Calculated properties

Formula & Symmetry & System & Method & Remark & Result \\
\hline
hexagonal C$_{2}$GeInMo$_{4}$ & P-6m2 & - & r²SCAN & - & average DOS within approximately ±0.2 eV of the Fermi level 0.508 states/eV per atom \\
rock-salt SSc & - & +3.6% uniaxial strain along [110], other dimensions held & HSE & - & average DOS within approximately ±0.2 eV of the Fermi level 0.435 states/eV per atom; ⟨v$_{F}$⟩ 8.635 10⁵ m/s; elastic strain energy 12.25 meV per atom; uniaxial stress (+ tensile, − compressive) 5.846 GPa \\
monoclinic Ba$_{3}$IrO$_{6}$ & C2/m & - & optB86b-vdW & not the ground state & average DOS within approximately ±0.2 eV of the Fermi level 0.324 states/eV per atom; spin polarization near E$_{F}$ 74.80 %; maximum site-projected spin moment 1.525 Bohr magnetons \\
tetragonal AgFeNi$_{5}$Pt & P4/mmm & - & HSE & - & average DOS within approximately ±0.2 eV of the Fermi level 0.307 states/eV per atom; spin polarization near E$_{F}$ -40.62 %; maximum site-projected spin moment 3.513 Bohr magnetons \\
monoclinic Ag$_{3}$Pd$_{2}$ & C2/m & - & HSE & - & average DOS within approximately ±0.2 eV of the Fermi level 0.216 states/eV per atom \\
tetragonal Ba$_{2}$O$_{6}$TaTi & P4/mmm & - & GGA-PBEsol & - & average DOS within approximately ±0.2 eV of the Fermi level 0.211 states/eV per atom; isotropic shear modulus μ (Hill approximation) 110.5 GPa; VRH-averaged elastic modulus E 276.0 GPa; c$_{11}$ 359.1 GPa; c$_{12}$ 103.2 GPa; c$_{13}$ 98.96 GPa \\
AuAg2Zn & P4/mmm & - & r2SCAN+SOC & - & average DOS within approximately ±0.2 eV of the Fermi level 0.272 states/eV per atom \\
Hg4SSe2Te & Cmmm & - & DFT-LDA & - & average DOS within approximately ±0.2 eV of the Fermi level 0.527 states/eV per atom \\
tetragonal CuPd$_{2}$Y$_{3}$ & P4/mmm & - & HSE & - & average DOS within approximately ±0.2 eV of the Fermi level 0.553 states/eV per atom \\
HfScCu & I4mm & on the lattice of HfTiCu & WC & - & average DOS within approximately ±0.2 eV of the Fermi level 1.250 states/eV per atom; ⟨v$_{F}$⟩ 2.261 10⁵ m/s \\
SnPb4Ge5 & R3m & - & r²SCAN & - & average DOS within approximately ±0.2 eV of the Fermi level 0.120 states/eV per atom \\
tetragonal Ge$_{2}$LaPdSi & I4mm & -1% biaxial strain in the (100) plane & MS2 & - & average DOS within approximately ±0.2 eV of the Fermi level 0.270 states/eV per atom \\
CaLaNiCu & Amm2 & - & r2SCAN+rVV10 & - & average DOS within approximately ±0.2 eV of the Fermi level 0.724 states/eV per atom; ⟨v$_{F}$⟩ 3.563 10⁵ m/s \\
trigonal Hf$_{3}$Se$_{4}$Te$_{2}$ & P3m1 & - & r2SCAN+rVV10 & - & average DOS within approximately ±0.2 eV of the Fermi level 0.128 states/eV per atom \\
tetragonal AlIn$_{2}$Sc & P4/mmm & on the lattice of YIn2Al & rVV10 & - & average DOS within approximately ±0.2 eV of the Fermi level 0.528 states/eV per atom \\
Bi2Te3-type In$_{2}$Te$_{3}$ & R-3m & - & r2SCAN-L & - & average DOS within approximately ±0.2 eV of the Fermi level 0.250 states/eV per atom \\